According to PBEsol, tetragonal Ba1 Bi1 Br1 Cd1 (P4/nmm) has a formation energy of -1.14 eV/atom.
At the SCAN level, orthorhombic Lu2 S1 Se2 (Immm) (remark: doubtful: it includes the strain energy of another functional's geometry) shows a formation energy of -2.09 eV/atom.
According to MACE-MPA-0+D3(BJ) (machine-learned potential), Cs2Cu2HfSe4 (C2) has a formation energy of -0.88 eV/atom.
According to PBEsol, Mo4SiC2P (P-6m2) has a formation energy of -0.24 eV/atom.
At the LDA level, tetragonal Fe1 V1 (P4/mmm) shows a formation energy of -0.22 eV/atom.
According to SevenNet-0 (machine-learned potential), hexagonal Ga1 Pd1 U1 (P6̄2m) has a formation energy of -0.40 eV/atom.
At the MACE-MPA-0 (machine-learned potential) level, monoclinic Al2 Ge1 In2 Mg1 Te8 (Cm) shows a formation energy of -0.35 eV/atom.
According to r2SCAN+D3(BJ), LaYAsSb (R3m) has a formation energy of -1.64 eV/atom.
At the MACE-MPA-0+D3(BJ) (machine-learned potential) level, rhombohedral Hf1 S6 Sn1 Ti1 (R3̄) (R3̄-type order, 0% pairs of dissimilar atoms) (remark: doubtful: it relaxed to a cell whose proportions differ from the given one's by over 8%) shows a formation energy of -1.15 eV/atom.
At the optB86b-vdW level, LiZrNiIn (P-43m) (remark: doubtful: it includes the strain energy of another functional's geometry) shows a formation energy of -0.25 eV/atom.
According to SevenNet-0 (machine-learned potential), InBN2 (C2/m) (remark: doubtful: it includes the strain energy of another functional's geometry) has a formation energy of -0.09 eV/atom.
At the MACE-MPA-0 (machine-learned potential) level, monoclinic Ag3 O1 P1 S3 (Cm) shows a formation energy of -0.43 eV/atom.
According to r2SCAN, tetragonal La1 Ni2 Sb2 (I4/mmm) has a formation energy of -0.71 eV/atom.
According to PBEsol, tetragonal C2 Ti2 W1 (P4/mbm) has a formation energy of -0.46 eV/atom.
According to LDA, trigonal As1 B2 In4 N5 (P3m1) (remark: doubtful: it includes the strain energy of another functional's geometry) has a formation energy of -0.12 eV/atom.
According to TM, orthorhombic Cd1 Hg3 S2 Se2 (Cmm2) (remark: doubtful: it includes the strain energy of another functional's geometry) has a formation energy of -0.22 eV/atom.
At the MACE-MPA-0 (machine-learned potential) level, rhombohedral Hg2 S1 Se4 Zn3 (R3m) shows a formation energy of -0.50 eV/atom.
According to PBEsol, In5GaAs4Sb2 (P3m1) has a formation energy of -0.13 eV/atom.
According to PBEsol, C3Si7 (Cm) has a formation energy of 0.14 eV/atom.
According to HSE06+D3(BJ), triclinic S1 Se6 Te1 Ti4 (P1) has a formation energy of -1.26 eV/atom.
At the LDA level, cubic Ni1 V1 (Pm3̄m) (remark: doubtful: it includes the strain energy of another functional's geometry) shows a formation energy of 0.07 eV/atom.
At the PET-OMat-S (machine-learned potential) level, orthorhombic Co1 Pt1 Ru1 V1 (Pmmm) shows a formation energy of -0.29 eV/atom.
At the optB88-vdW level, monoclinic Al2 Au2 Ge1 O6 (C2/m) (remark: doubtful: it includes the strain energy of another functional's geometry) shows a formation energy of -2.04 eV/atom.
At the HSE06 level, tetragonal Co2 Ga1 Sc3 (P4/mmm) (in the ferromagnetic phase) (remark: doubtful: it includes the strain energy of another functional's geometry) shows a formation energy of -0.57 eV/atom.